DFT results

rev-vdW-DF2 gives I substituting for Se in NbSSe (space group P-6m2) (1 in 8) (remark: doubtful) a DOS within ~0.4 eV of E_F of 0.608 states/eV per atom.
PBEsol gives the Ge_As defect in cubic AsNb3 (space group Pm-3n) (25% Ge) a DOS within ~0.4 eV of E_F of 0.821 states/eV per atom.
PBE gives the Sb_Sn defect in trigonal Cd2Se3Sn (space group P-3m1) (1 in 4) a DOS within ~0.4 eV of E_F of 0.135 states/eV per atom.
PBEsol gives orthorhombic ordered Mo0.75W0.25Si2 (space group Immm) a DOS within ~0.4 eV of E_F of 0.119 states/eV per atom, a Voigt–Reuss–Hill shear modulus of 191.8 GPa and a Young's modulus E in the Hill approximation of 447.2 GPa.
optB88-vdW predicts that Rb substituting for Cs in CsHg2 (space group Fd-3m) (1 in 8) (remark: doubtful) has a DOS within ~0.4 eV of E_F of 0.587 states/eV per atom.
PBE predicts that the Li_Pd defect (site 1 of 3) in trigonal NiPd5 (space group P-3m1) (1 in 20) has a DOS within ~0.4 eV of E_F of 1.382 states/eV per atom, a spin polarization ratio near the Fermi energy of -35.24 % and a maximum atom-resolved spin moment of 0.963 μ_B.
PBEsol predicts that the Zn_Au defect (8-fold site) in rhombohedral Au3Ni3Sn2 (space group R-3m) (8.33% Zn) has a DOS within ~0.4 eV of E_F of 0.475 states/eV per atom.
rev-vdW-DF2 predicts that the Pb_Sb defect (site 2 of 2) in rhombohedral BiPtSb (space group R3) (1 in 8) has a DOS within ~0.4 eV of E_F of 0.318 states/eV per atom.
r²SCAN+SOC predicts that an orthorhombic platinum silicide(010) slab (space group Pnma) (3.6 Å film) (remark: doubtful) has a DOS within ~0.4 eV of E_F of 0.513 states/eV per atom.
LDA gives ThP (space group Pm-3m) a DOS within ~0.4 eV of E_F of 0.659 states/eV per atom.
WC gives fcc copper a DOS within ~0.4 eV of E_F of 0.330 states/eV per atom, a Drude plasma energy ħω_p averaged over directions of 8.865 eV and an orientation-averaged ρλ product of 6.763 10⁻¹⁶ Ω m². Measurements on it find a plasma energy of 9.3 eV (bulk, Drude parameter).
vdW-DF predicts that tetragonal Al4CuRu (space group P4/mmm) has a DOS within ~0.4 eV of E_F of 0.371 states/eV per atom.
PBE gives monoclinic ordered WGe0.75Si1.25 (space group Cm) a DOS within ~0.4 eV of E_F of 0.176 states/eV per atom.
PBE gives hexagonal Bi2CuZr6 (space group P-62m) a DOS within ~0.4 eV of E_F of 0.813 states/eV per atom.
PBE gives the Ga_Zn defect in tetragonal CuHf2Si4Zn (space group P-4m2) (1 in 4) a DOS within ~0.4 eV of E_F of 0.184 states/eV per atom.
rev-vdW-DF2 predicts that a neutral Se-on-Te antisite in WTiSe2Te2 (space group P-6m2) (24-atom cell) has a DOS within ~0.4 eV of E_F of 0.448 states/eV per atom.
r2SCAN gives monoclinic HfSi2 (hafnium disilicide) (space group C2/c) a DOS within ~0.4 eV of E_F of 0.225 states/eV per atom.
PBE+D3(BJ) predicts that the Sc_Nb defect in hexagonal NbS4W (space group P-6m2) (1 in 4) (remark: doubtful: the average over energy may be far from the value at the Fermi level itself, and can even change the other way) has a DOS within ~0.4 eV of E_F of 0.273 states/eV per atom.
PBE gives tetragonal CdPbSSe (space group I-4m2) a DOS within ~0.4 eV of E_F of 0.148 states/eV per atom.
PBE predicts that Cu substituting for Li in LiSr4Mg (space group I422) (1 in 4) has a DOS within ~0.4 eV of E_F of 0.976 states/eV per atom.
PBEsol gives the Ba_Ag defect in cubic Ag (elemental silver) (space group Fm-3m) (3.7% Ba) (remark: doubtful: the k-mesh, or the interpolation on it, may be too coarse) a DOS within ~0.4 eV of E_F of 0.288 states/eV per atom.
rSCAN gives the Au_Rh defect in tetragonal Al2RhRu (space group P4/mmm) (25% Au) a DOS within ~0.4 eV of E_F of 0.196 states/eV per atom.
PBEsol gives the Ag_Cu defect (site 1 of 2) in ε-Cu3Sn (space group Pmmn) (8.33% Ag) a DOS within ~0.4 eV of E_F of 0.255 states/eV per atom.
r2SCAN gives Ag5HgSn2 (space group Pm) a DOS within ~0.4 eV of E_F of 0.249 states/eV per atom.